At the DFT (PBEsol) level, WC-type TaN with Cu substituted on Ta sites at the (11-21) twin boundary (areal solute density 1/0.66 nm⁻²) (remark: not checked against measurements) shows a minimum segregation energy over all sites, relative to a substitutional site in bulk TaN (negative if bound) of -1.46 eV.